DFT results

Crystal & Space group & Functional & Local spin moment on Ta [μB] & Local spin moment on Fe [μB] \\
\hline
TaFe2 & P6_3/mmc, hexagonal & AM05 & 0.07 & 0.67 \\